DFT results

crystal, case, method, remark, "shortest interfacial C-Mo bond, adsorbate C to substrate Mo [Å]", "shortest interfacial Al-O bond, adsorbate Al to substrate O [Å]", maximum adsorption-induced Al–C bond length change [Å], maximum adsorption-induced C–H bond length change [Å]
"AlMe3 adsorbed on Mo(110), with half a layer of O in threefold hollows (2×1)", "molecular adsorption, coverage 0.89 nm⁻²", r2SCAN+rVV10, "at best metastable, as a reacted form is lower in r2SCAN+rVV10", 2.33, 1.85, 0.214, 0.027